Simulation summary

| formula | space group | system | functional | remark | result |
|---|---|---|---|---|---|
| Mg4CdSe5 | R3m | - | TM | - | directional harmonic mean hole mass ⟨1/m_h*⟩⁻¹ 0.509 m₀ |
| YInN2 | I-42d | - | LDA | doubtful | directional harmonic mean hole mass ⟨1/m_h*⟩⁻¹ 2.007 m₀ |
| SrMg2H6 | P4/mmm | - | N12 | - | directional harmonic mean hole mass ⟨1/m_h*⟩⁻¹ 0.591 m₀; arithmetic mean of the Voigt and Reuss shear moduli 27.10 GPa; isotropic Young's modulus in the Voigt–Reuss–Hill (VRH) scheme 67.56 GPa; c11 86.74 GPa; c12 9.07 GPa |
| ZnGeS2 | P3m1 | - | r2SCAN+rVV10 | - | directional harmonic mean hole mass ⟨1/m_h*⟩⁻¹ 0.752 m₀ |
| BaVF6 | R-3m | - | r2SCAN | doubtful | directional harmonic mean hole mass ⟨1/m_h*⟩⁻¹ 8.398 m₀; maximum local spin moment 0.840 μ_B |
| Ba2TiGeO6 | Fm-3m | - | HSE06 | doubtful | directional harmonic mean hole mass ⟨1/m_h*⟩⁻¹ 1.071 m₀ |
| CsCdZn3As3 | Pmm2 | - | r2SCAN | doubtful: the gap is so narrow that the bands may be inverted | directional harmonic mean hole mass ⟨1/m_h*⟩⁻¹ 0.280 m₀ |
| MgZnSb2O7 | C2 | - | r2SCAN | doubtful | directional harmonic mean hole mass ⟨1/m_h*⟩⁻¹ 3.988 m₀ |
| BaSiCl5F | I4mm | - | AM05 | doubtful | directional harmonic mean hole mass ⟨1/m_h*⟩⁻¹ 2.507 m₀ |
| Mg2Zn3SSe4 | R3m | - | r2SCAN | - | directional harmonic mean hole mass ⟨1/m_h*⟩⁻¹ 0.436 m₀ |
| Tl2Se5 | I4/m | - | PBEsol+D3(BJ) | - | directional harmonic mean hole mass ⟨1/m_h*⟩⁻¹ 0.500 m₀ |
| BaB2SiS6 | P1 | - | optB86b-vdW | doubtful | directional harmonic mean hole mass ⟨1/m_h*⟩⁻¹ 2.753 m₀ |
| KYIn2I5Cl | P1 | - | r2SCAN | - | directional harmonic mean hole mass ⟨1/m_h*⟩⁻¹ 1.329 m₀; largest normal-mode wavenumber at the simulation cell's Brillouin-zone center 247.1 cm^-1; ΔH_mix relative to KYIn2Cl6 (R3) and KYIn2I6 (R3) 0.327 meV per atom |
| SrCa2PbTe2Se2 | P2/m | - | r2SCAN | doubtful | directional harmonic mean hole mass ⟨1/m_h*⟩⁻¹ 0.560 m₀ |
| BaCaZnBi2 | Cmc21 | - | r2SCAN | - | directional harmonic mean hole mass ⟨1/m_h*⟩⁻¹ 0.197 m₀ |
| Sr9PN5 | Cm | - | PBEsol | doubtful | directional harmonic mean hole mass ⟨1/m_h*⟩⁻¹ 0.985 m₀ |
| ScAuO2 | P63/mmc | +1% biaxial strain in the (0001) plane | LAK | - | directional harmonic mean hole mass ⟨1/m_h*⟩⁻¹ 0.661 m₀ |
| TiMnIrSn | F-43m | - | PBEsol | doubtful: the gap is so narrow that the bands may be inverted | directional harmonic mean hole mass ⟨1/m_h*⟩⁻¹ 0.262 m₀ |
| NaPbIrH6 | P3m1 | - | PBEsol+SOC | - | directional harmonic mean hole mass ⟨1/m_h*⟩⁻¹ 1.068 m₀ |
| AgAlGeSe2S2 | C2 | - | HSE06 | doubtful | directional harmonic mean hole mass ⟨1/m_h*⟩⁻¹ 1.132 m₀ |
| ScIn2N3 | Immm | - | PBEsol | - | directional harmonic mean hole mass ⟨1/m_h*⟩⁻¹ 0.430 m₀; arithmetic mean of the Voigt and Reuss shear moduli 105.1 GPa; isotropic Young's modulus in the Voigt–Reuss–Hill (VRH) scheme 265.8 GPa; ν (Hill average) 0.265; aggregate compressional wave velocity V_P 6.747 km/s |
| RbNaZnSe2 | I-4m2 | - | r2SCAN | - | directional harmonic mean hole mass ⟨1/m_h*⟩⁻¹ 1.152 m₀ |
| CaZn2Al2Se6 | P1 | - | r2SCAN+D3(BJ) | - | directional harmonic mean hole mass ⟨1/m_h*⟩⁻¹ 1.141 m₀ |
| Mg6ZnSe3Te4 | R3m | - | AM05 | - | directional harmonic mean hole mass ⟨1/m_h*⟩⁻¹ 0.567 m₀ |